| Formula | Symmetry | Theory | Calculated band gap [eV] |
|---|---|---|---|
| phenacite-type germanium(IV) nitride | - | HSE06@PBE | 3.61 |
| MgZnSn2O6 | R3 | HSE06@PBE | 3.51 |